Task: estimate the EAM (force field) result for tetragonal AuNi7 [#123] (-4.5% (001) biaxial strain, out-of-plane dimension fixed).
Answer: energy relative to the unstrained structure 63.06 meV per atom and direction-averaged in-plane stress σip (positive for tension) -21.73 GPa

Q: What does GFN1-xTB (tight binding) give for SnSi7 [R3m] (+2% biaxial strain in the (0001) plane)?
A: The energy relative to the unstrained structure is 8.687 meV per atom and the direction-averaged in-plane stress σip (positive for tension) is 2.877 GPa.

Q: What does PBE give for monoclinic Y2GeSiO7 [#8] (+1.5% (010) biaxial strain, out-of-plane dimension fixed)?
A: The energy relative to the unstrained structure is 5.416 meV per atom and the direction-averaged in-plane stress σip (positive for tension) is 4.389 GPa.

Q: What does MACE-MPA-0 (machine-learned potential) give for FeB-type titanium monoboride (strained +1.12% in shear between [001] and [010])?
A: The energy relative to the unstrained structure is 0.645 meV per atom and the τ is 1.760 GPa.

Q: What does LDA give for Sc2AlN3 [I4/mmm] (+2.4% biaxial strain in the (110) plane)?
A: The energy relative to the unstrained structure is 16.28 meV per atom and the direction-averaged in-plane stress σip (positive for tension) is 10.38 GPa.

Q: What does PBE+D3(BJ) give for Se [P3121] (-2.4% biaxial strain in the (0001) plane)?
A: The energy relative to the unstrained structure is 3.241 meV per atom and the direction-averaged in-plane stress σip (positive for tension) is -0.883 GPa.

Q: What does r²SCAN give for tetragonal ordered In0.25Sc0.5Al0.25N [#115] (+1.5% (001) biaxial strain, out-of-plane dimension fixed)?
A: The energy relative to the unstrained structure is 6.184 meV per atom and the direction-averaged in-plane stress σip (positive for tension) is 4.842 GPa.

Task: estimate the PET-MAD-S 1.6 (machine-learned potential) result for wurtzite zinc(II) selenide (-1% isotropic strain within the (0001) plane).
Answer: energy relative to the unstrained structure 1.785 meV per atom and direction-averaged in-plane stress σip (positive for tension) -1.278 GPa

Task: estimate the PET-OMAD-S (machine-learned potential) result for tetragonal LaCa2CP [#99] (+0.75% isotropic strain within the (001) plane).
Answer: energy relative to the unstrained structure 0.729 meV per atom and direction-averaged in-plane stress σip (positive for tension) 0.534 GPa

Q: What does r²SCAN give for trigonal K3ClI2 [#164] (+1.2% isotropic strain within the (11-20) plane)?
A: The energy relative to the unstrained structure is 0.849 meV per atom and the direction-averaged in-plane stress σip (positive for tension) is 0.283 GPa.

Task: estimate the EAM (force field) result for Ag [R-3m] (+3% uniaxial strain along [1-100], other dimensions held).
Answer: energy relative to the unstrained structure 6.904 meV per atom and stress along the uniaxial loading direction (positive for tension) 4.123 GPa

Task: estimate the LDA result for paraelectric LN (+3% isotropic strain within the (0001) plane).
Answer: energy relative to the unstrained structure 15.21 meV per atom and direction-averaged in-plane stress σip (positive for tension) 7.841 GPa